DFT results

| compound | symmetry | system | functional | remark | result |
|---|---|---|---|---|---|
| La1 S2 Y1(11-20) surface | R-3m, #166 | 3.9 Å thick film | r²SCAN+SOC | - | WF 2.40 eV |
| Al1 In3 N1 P3 | R3m, #160 | neutral Al vacancy (V_Al) (site 2 of 2), 48-site supercell, all Δμ = 0 relative to the elemental phases | hybrid DFT (HSE06) | doubtful: it includes the strain energy of another functional's geometry | formation energy E_f 3.58 eV |